DFT-PBE predicts that cubic NbW (space group Pm$\bar{3}$m) has a K$_{0}$ of 236 GPa. DFT-PBEsol gives monoclinic Y$_{3}$LuO$_{6}$ (space group Cm) a K$_{0}$ of 153 GPa. DFT (r2SCAN) predicts that Zr2SnGeO8 (space group I-42m) has a K$_{0}$ of 216 GPa. PET-MAD-S 1.6 (machine-learned potential) gives monoclinic GaAlS$_{3}$ (space group C2/m) a K$_{0}$ of 79 GPa. DFT-PBE predicts that trigonal Mg$_{3}$Sn$_{2}$SiN$_{6}$ (space group P31m) has a K$_{0}$ of 126 GPa. DFT-PBEsol gives orthorhombic In$_{3}$GaSb$_{2}$P$_{2}$ (space group Amm2) a K$_{0}$ of 54 GPa. DFT-PBEsol gives orthorhombic In$_{5}$AlAs$_{4}$P$_{2}$ (space group Pmm2) a K$_{0}$ of 62 GPa. PET-OMat-S (machine-learned potential) predicts that monoclinic Sc$_{5}$InY$_{2}$N$_{8}$ (space group Pm) has a K$_{0}$ of 176 GPa. DFT-PBEsol gives tetragonal PtBi$_{2}$ (space group I4/mmm) a K$_{0}$ of 65 GPa. DFT-PBE gives rhombohedral CdZn$_{4}$S$_{4}$Te (space group R3m) a K$_{0}$ of 58 GPa. DFT-PBE predicts that orthorhombic HfZrTiGeO$_{8}$ (space group Pmmm) has a K$_{0}$ of 204 GPa. DFT-PBE gives trigonal InGaPAs (space group P3m1) a K$_{0}$ of 58 GPa.